crystal  space group  case  functional  remark  result
MgZnO2  P3m1  +1% biaxial strain in the (0001) plane  PBEsol  -  a 3.300 angstrom; length of lattice vector c 5.068 angstrom; density 4.228 g cm⁻³; average nearest-neighbor distance 1.981 angstrom; shortest bond length from Zn to its first coordination sphere 1.986 angstrom; maximum first-shell Zn–neighbour separation r_max 1.989 angstrom
Al₂Zr₅C₃  R3̄m, no. 166  biaxially strained by -0.5% in the (0001) plane  PBEsol  -  a 3.285 angstrom; length of lattice vector c 51.56 angstrom; density 5.646 g cm⁻³; average nearest-neighbor distance 2.419 angstrom; shortest bond length from C to its first coordination sphere 2.234 angstrom; maximum first-shell C–neighbour separation r_max 2.360 angstrom
ordered Ga₀.₅Al₀.₅Sb  P3m1, no. 156  -  MACE-MPA-0 (machine-learned potential)  -  relative energy E_rel (reference: Cm structure) -1.44 meV/atom
ordered Ta₀.₅Nb₀.₅C  P6̄m2, no. 187  biaxially strained by +0.8% in the (0001) plane  PET-OMat-S (machine-learned potential)  without LO-TO splitting  maximum zone-center phonon frequency (no LO-TO splitting) 655 cm⁻¹